Q: What does DFT (r2SCAN) give for Cu2In2IrPdTi2 (space group P-4m2)?
A: The N(EF) is 0.57 per eV per atom.